Computed values

Sb<sub>2</sub>B<sub>3</sub>P<sub>4</sub>As (R3m), in the Al<sub>2</sub>B<sub>3</sub>P<sub>4</sub>As lattice; PET-MAD-S 1.6 (machine-learned potential) (remark: without LO-TO splitting); highest phonon wavenumber at q = 0 (without LO–TO splitting): 906 cm-1
BaPbWO6 (P312), at 4 GPa; PBEsol (remark: without LO-TO splitting); highest phonon wavenumber at q = 0 (without LO–TO splitting): 766 cm-1
InGaAl3N5 (#44); r2SCAN (remark: without LO-TO splitting); highest phonon wavenumber at q = 0 (without LO–TO splitting): 802 cm-1
KScSeTe (R3m); MACE-MPA-0 (machine-learned potential) (remark: without LO-TO splitting); highest phonon wavenumber at q = 0 (without LO–TO splitting): 235 cm-1
Si (C2/m), at 1 GPa; PBEsol (remark: without LO-TO splitting); highest phonon wavenumber at q = 0 (without LO–TO splitting): 538 cm-1 [experiment: Si (Fd-3m) at ambient pressure: highest zone-centre phonon 520 cm⁻¹ (Raman scattering)]
Ta<sub>2</sub>W<sub>2</sub>Al (I4/mmm), in the Ta<sub>2</sub>W<sub>2</sub>Cu lattice; r2SCAN (remark: without LO-TO splitting); highest phonon wavenumber at q = 0 (without LO–TO splitting): 339 cm-1
MnHfF6 (Fm-3m); AM05 (remark: without LO-TO splitting); highest phonon wavenumber at q = 0 (without LO–TO splitting): 649 cm-1
Sc5SbP4 (Immm), on the lattice of Y5SbP4; r2SCAN (remark: without LO-TO splitting); highest phonon wavenumber at q = 0 (without LO–TO splitting): 276 cm-1
CrO (P4<sub>2</sub>/mmc); PBEsol (remark: not the ground state; without LO-TO splitting); highest phonon wavenumber at q = 0 (without LO–TO splitting): 638 cm-1
ZrP<sub>2</sub>O<sub>6</sub>F<sub>2</sub> (P-3m1); SevenNet-0+D3(BJ) (machine-learned potential) (remark: without LO-TO splitting); highest phonon wavenumber at q = 0 (without LO–TO splitting): 1086 cm-1
Li5GaO4 (P2/m); SevenNet-l3i5 (machine-learned potential) (remark: without LO-TO splitting); highest phonon wavenumber at q = 0 (without LO–TO splitting): 633 cm-1
Ba<sub>2</sub>Cu<sub>3</sub>S<sub>5</sub> (Cmmm); PET-MAD-S 1.6 (machine-learned potential) (remark: without LO-TO splitting); highest phonon wavenumber at q = 0 (without LO–TO splitting): 357 cm-1
CdInAsS (R3m); PET-OMAD-S (machine-learned potential) (remark: without LO-TO splitting); highest phonon wavenumber at q = 0 (without LO–TO splitting): 269 cm-1
SrLaCo (Cmcm); HSE06 (remark: without LO-TO splitting); highest phonon wavenumber at q = 0 (without LO–TO splitting): 210 cm-1
Pt<sub>2</sub>NiAl<sub>3</sub> (R3m); HSE06 (remark: without LO-TO splitting); highest phonon wavenumber at q = 0 (without LO–TO splitting): 329 cm-1
Ba<sub>2</sub>LaBiO<sub>6</sub> (C2/m); PET-OMAD-S+D3(BJ) (machine-learned potential) (remark: without LO-TO splitting); highest phonon wavenumber at q = 0 (without LO–TO splitting): 618 cm-1